{"formula": "clean TiN(100)", "case": "bis(ethylcyclopentadienyl)ruthenium adsorbed on a full inhibitor layer of diethyl disulfide (bound by Et2S2 → 2 C2H5S*; 2.8 per nm²), 1.78 nm² of surface per supercell", "xc": "r2SCAN+rVV10", "remark": "its electronic state is in doubt", "minimum molecule–inhibitor H–H distance [Å]": 2.28, "Δz of the precursor's Ru from the undisturbed layer's top heavy atom, positive above it [Å]": 2.9, "net Bader charge of the adsorbed molecule [e]": 0.01}
{"formula": "clean W(110)", "case": "tricarbonyl(cycloheptatriene)molybdenum adsorbed on a full inhibitor layer of ethanol (bound by EtOH → C2H5O* + ½ H2; 6.7 per nm²), 1.48 nm² of surface per supercell", "xc": "r2SCAN+rVV10", "minimum molecule–inhibitor H–H distance [Å]": 2.18, "Δz of the precursor's Mo from the undisturbed layer's top heavy atom, positive above it [Å]": 3.1, "net Bader charge of the adsorbed molecule [e]": -0.13}